Simulation summary

r²SCAN+rVV10 run on Li2ScMnSe4 (space group P2/m) (remark: doubtful: it includes the strain energy of another functional's geometry) finished: E_form = -1.4 eV per atom